{"compound": "HfOSe", "space_group": "P213", "method": "r2SCAN+rVV10", "bulk modulus B [GPa]": 145}